* polycrystalline fluorite NiSi2 interconnect line with a 0.5 nm nonconducting liner, AR = 2 (depth/width), T = 295 K, fully diffuse walls (p = 0), grain size equal to line width: r2SCAN + a Boltzmann-Landauer line model (remark: not checked against measurements; some of the line model's inputs missed their lab checks; the grain boundaries' resistance may not be converged) resistance per length (8 nm wide trench) 7600 Ω/μm, resistance per length (10 nm wide trench) 3810 Ω/μm, resistance per length (15 nm wide trench) 1140 Ω/μm, resistance per length (20 nm wide trench) 501 Ω/μm, resistance per length (50 nm wide trench) 44.1 Ω/μm
* H interstitial in a stack of amorphous ZrO2 between two TiN(001) electrodes, 8.4 Å from the electrode surface plane at interface 1, inside amorphous ZrO2, 8.6×10¹³ cm⁻²: DFT-r2SCAN (remark: one site in one model) number of Bader electrons that the electrode gains from the defect -0.14, Bader charge of the H atom -0.56 e, length of the H atom's shortest bond, to Zr 1.98 Å
* (111)-cut slab of cubic ZrO2 (P-43m) with 5 cationic layers and vacuum on both sides, at -1.5% biaxial strain, bare, held to its symmetry: r2SCAN+rVV10 (remark: not checked against measurements; keeps its phase only while its symmetry is held) mean bond length in cation layer 1 (counted from the polarization's positive face) 2.178 Å, mean bond length in cation layer 2 (counted from the polarization's positive face) 2.174 Å, mean bond length in cation layer 3 (counted from the polarization's positive face) 2.175 Å, mean bond length in cation layer 4 (counted from the polarization's positive face) 2.172 Å, mean bond length in cation layer 5 (counted from the polarization's positive face) 2.177 Å
* otherwise clean Si0.5Ge0.5(001)-2×1, strained to the lattice of Si (−2.0%), reaction SiH3* → SiH2* + H* (decomposition of an adsorbed fragment; the group's H moves to a surface Si atom that is three or more bonds from its site, and its Si atom bonds to a surface Ge atom that is two bonds from its site) at the two atoms of one dimer (Si-SiH3 and Si-H), 2.36 nm² cell: transition-state theory on RPBE//r2SCAN+rVV10 (remark: r2SCAN+rVV10 missed its lab check on barriers; a spin crossing wasn't calculated; a state with two lone dangling bonds may have a lower, spin-polarized form; a structure isn't fully relaxed; one random arrangement of the alloy; the reference surface relaxed to a lower form) log10 of the rate constant of crossing the barrier in s⁻¹ (400 °C) 3.5, log10 of the rate constant of crossing the barrier in s⁻¹ (600 °C) 5.6, log10 of the rate constant of crossing the barrier in s⁻¹ (800 °C) 6.9, log10 of the rate constant of crossing the barrier in s⁻¹ (1000 °C) 7.8
* Al–Sc co-doped polar o-phase ZrO2 (Pca2_1) with Al on 3.12% and Sc on 3.12% of cation sites, compensated by vacancies on 1.56% of O sites, no applied stress, one SQS realization with cell contents Zr30AlScO63: r2SCAN+rVV10 density 5.876 g/cm³, effective polar phonon frequency 295 cm-1
* a 5-atom Sn cluster on bare β-Mo2N(001), lowest form found, unreacted with the surface: DFT-PBEsol (remark: the same calculation in r2SCAN+rVV10 missed its lab check; the program warned about an electronic state) binding energy per atom against free atoms (positive if bound) 4.50 eV
* pristine Cu(111), reaction [C4H9O3P]H* + Hf(OtBu)4 → [C4H9O3P]Hf(OtBu)3* + tBuOH (Hf(OtBu)4 = tetrakis(tert-butoxo)hafnium) at a full inhibitor layer of butylphosphonic acid (bound by BuPO3H2 → PC4H10O3* + ½ H2; 5.4 per nm²), less one molecule per cell,, 1.48 nm² slab cell, gas phase at 10 Pa: transition-state theory on rev-vdW-DF2//r2SCAN+rVV10 (remark: not checked against measurements; a higher saddle may lie on the way; an unconfirmed saddle; the reference layer relaxed to a lower form; with estimated vibrations) Arrhenius activation energy of the reaction from the adsorbed state (250 °C) 3.09 eV, log10 of the rate constant of the reaction from the adsorbed state in s⁻¹ (250 °C) -17.1, log10 of the reaction probability per collision (250 °C) -32.6
* β-Si3N4 (space group P63/m), interstitial Ti, net spin 3 μB at charge +1 and 2 μB at charge 0: DFT-HSE06 (remark: one charge is never the lowest (negative U); the carrier changes its orbital on the way; such barriers missed their lab check, and real ones can be far lower) Marcus capture barrier (electron capture at charge +1) 0.01 eV